Simulation summary

Formula, Symmetry, Method, Modulus of rigidity [GPa], Modulus of elasticity in tension [GPa]
Ba₂YGaTe₅, #36, r2SCAN+rVV10, 17, 44
Li₂Sr₂Ge₃, #63, DFT-PBEsol, 29, 70
Sc₃Ni₂, #139, DFT-r2SCAN, 40, 105
K₂TlGdI₆, #146, r2SCAN+rVV10, 3, 9
PrU2O6, P-3m1, DFT-r2SCAN, 82, 214
Ag₂BeSnSe₄, #82, DFT-r2SCAN, 17, 47
strontium gallate, #14, DFT-r2SCAN, 38, 98
SrV₂(AsO₄)₂F₂, #1, r2SCAN+U, 40, 99
HgSbAs, R3m, r2SCAN+rVV10, 10, 26
AgZn5, P-62m, r2SCAN+rVV10, 61, 154
RbAgHfTe₃, #11, DFT-r2SCAN, 10, 26
Hf₇ZrO₁₆, #119, r2SCAN+rVV10, 75, 200